{"compound": "defect complex of an oxygen vacancy and an added hydrogen atom near the a-SiO2/a-InGaZnO4 heterointerface (model 2)", "system": "distance from interface 1 into the amorphous InGaZnO4: 1.2 Å", "method": "HISS", "remark": "one site in one model; not checked against measurements", "dissociation energy for release of a free H atom, defect charge q = +1 in both initial and final states [eV]": 3.55}